[DLPNO-CCSD(T)/CBS//B3LYP-D4 plus ωB97M-V/SMD solvation] the aqueous reaction H2O2 + Ti(OH)3(OSi(OH)3) → Ti(OH)3(OOH) + Si(OH)4, undissociated molecules at 1 mol/L in pure water, no explicit solvent (remark: checked against only a few measurements): ΔG_rxn at 25 °C = 1.7 kJ/mol
[rev-vdW-DF2] CH3O adsorbed on Mo(110) precovered with 2.7 CH2CHCH2 per nm², 1.12 nm² cell (remark: this method missed its lab check on clean surfaces): E_form (ref. CH₄(g), H₂O(g), H₂(g)) = -0.35 eV, adsorption energy penalty vs. the clean surface (positive = weaker binding) = 0.19 eV